Simulation summary

| crystal | symmetry | system | method | remark | result |
|---|---|---|---|---|---|
| clean, flat bcc Mo(211) surface | - | slab cell with in-plane area A = 146 Å^2 | DFT-r2SCAN | - | top interlayer relaxation Δd12 (negative = contraction) -16.6 % |
| OH-terminated amorphous HfO₂ (6.7 OH nm⁻²) | - | (cyclopentadienyl)tris(dimethylamido)hafnium adsorbed on a full inhibitor layer of HCOOH (bound by HCOOH + OH* → CHO2* + H2O; 6.7 per nm²), less one molecule per cell,, 1.19 nm² supercell | rev-vdW-DF2//r2SCAN+rVV10 | not checked against measurements; one patch of a glass that a learned potential made | molecular adsorption energy (negative if bound) -0.84 eV |
| the aqueous reaction CH3C(O)OOH + GeH(OH)(GeH3)2 → CH3COOH + GeH(OH)(GeH3)(OGeH3) | - | undissociated molecules at 1 mol/L in pure water, no explicit solvent | ωB97M-V/SMD//B3LYP-D4 | checked against only a few measurements | reaction free energy at 25 °C -371.0 kJ/mol; reaction electronic energy -377.9 kJ/mol |
| the gas-phase dissociative electron attachment e⁻ + CoCl(CO) → Co(CO)⁻ + Cl | - | - | B2GP-PLYP-D3(BJ)//ωB97X-D3(BJ) | not checked against measurements | thermochemical threshold at 0 K 4.10 eV |
| the gas-phase dissociative ionization e⁻ + CH3CF=CH2 → CH2=CF + CH3⁺ + 2 e⁻ | - | parent molecule: 2-fluoropropene | r2SCAN-D4//ωB97X-D3(BJ) | - | thermochemical threshold at 0 K 14.34 eV |
| the gas-phase reaction MoF5(NHMe) → MoF5 + NHMe | - | - | PBE0-D3(BJ) | not checked against measurements | bond dissociation energy at 298 K (as an enthalpy) 207.2 kJ/mol; entropy of reaction, ΔS_rxn (T = 298 K, P = 1 bar) 196 J/(mol K) |
| W(110) clean surface | - | reaction ZnEt2 → ZnEt* + Et* (dissociative adsorption), 1.13 nm² surface cell | rev-vdW-DF2//r2SCAN+rVV10 | not checked against measurements | reactant adsorption energy (negative if bound) -1.78 eV; reaction energy ΔE, separated reactants → product -2.61 eV; energy of the product at the best site found, relative to the separated reactants -2.66 eV |
| reaction IrO(hfac)* → Ir(hfac)* + O* on Ir(111) | - | hfac: hexafluoroacetylacetonate | harmonic transition-state theory on rev-vdW-DF2 | this method missed its lab check on barriers | lg(k_fwd/s⁻¹) at 200 °C 6.7; lg(k_fwd/s⁻¹) at 300 °C 8.1; lg(k_fwd/s⁻¹) at 400 °C 9.1; log10 of the reverse rate coefficient in s⁻¹ per surface site at 300 °C, for unit coverages of the reacting species 6.6 |
| CCCCC adsorbed on Si-terminated tetragonal MoSi2(112) | - | - | RPBE//rev-vdW-DF2 | the same calculation in rev-vdW-DF2 missed its lab check; the surface itself rearranges | formation energy (reference species: CH₄(g), H₂(g)) 10.09 eV |
| Pca2_1 ZrO₂ (001) slab in vacuum (6 cation layers) | - | c as polar axis, F⁻ bound to the positive polar surface and F on O sites of the negative one, areal density 1 per 27 Å² each | HSE06 on r2SCAN+rVV10 geometries | not checked against measurements; the k-mesh can miss a band edge | electron affinity of the P+ face measured from the bulk EC 1.82 eV; Eea relative to the bulk conduction-band edge (negatively polarised face) 2.88 eV |
| H_i defect in amorphous In-Zn oxide, cation ratio In:Zn = 5:1 | - | sample mean, EF at the conduction-band edge, referenced to ½H₂ | HISS | a learned potential made the glass; the activation energy is too high, to judge by measurements | sum of the lowest formation energy and the long-range migration barrier, charge +1 0.04 eV |
| c-Si | - | O interstitial next to substitutional Pt, charge +1, spin 1/2, about Cs symmetry, nucleus: O with 2 Si at 1.61 to 1.62 Å, part of the defect, 2.99 Å from the atom with the most spin | DD-PBE0 on HSE06 geometries | probably depends on the cell's size | ¹⁷O A_iso -11.5 MHz; ¹⁷O anisotropic HFCC A_aniso (A∥ = A_iso + 2A_aniso) -0.19 MHz; eQV_zz/h at the ¹⁷O nucleus -5.06 MHz; net unpaired spin inside the atomic Voronoi polyhedron 0.007 electrons |
| bare TiN(100) | - | (2,4-dimethylpentadienyl)(ethylcyclopentadienyl)ruthenium adsorbed on a full inhibitor layer of acetylacetone (enol) (bound by Hacac → C5H7O2* + ½ H2; 3.4 per nm²), less one molecule per cell,, 1.78 nm² cell | rev-vdW-DF2//r2SCAN+rVV10 | not checked against measurements; its electronic state is in doubt | molecular adsorption energy (negative if bound) -0.50 eV |
| Ta-site Mo in amorphous Ta₃₆Si₁₄N₅₀ | - | average over sites | PBEsol on r2SCAN geometries | not checked against measurements; a learned potential made the glass; only 1 site gave a value | E_sub with μ_Mo and μ_Ta set to the bulk elements 0.66 eV |
| AlCu | C2/m | W dopant on an Al site, crystallographic position 2d, occupied by Al in the ideal crystal, for the cell choice having β = 125° | RPBE | not checked against measurements | ΔEf relative to the most stable W site (Cu-rich limit set by E_f = 0 for a native defect) 1.15 eV; ΔEf relative to the most stable W site (Al-rich limit set by E_f = 0 for a native defect) 1.94 eV; formation energy above that of the most favorable W site, for chemical potentials at the middle of their allowed range 1.55 eV |
| fluorine loss from adsorbed SiH₃F (SiH₃F* → SiH₃* + F*) on the Si/Ti-terminated C54-TiSi₂(131) slab with bulk axes a < b < c | - | - | harmonic transition-state theory on r2SCAN+rVV10//rev-vdW-DF2 | the same calculation in rev-vdW-DF2 missed its lab check on barriers | lg(k_fwd/s⁻¹) at 200 °C 9.6; lg(k_fwd/s⁻¹) at 300 °C 10.1; lg(k_fwd/s⁻¹) at 400 °C 10.4; log10 of the reverse rate coefficient in s⁻¹ per surface site at 300 °C, for unit coverages of the reacting species 0.2; log10 of the reactive sticking probability at 300 °C 0.0 |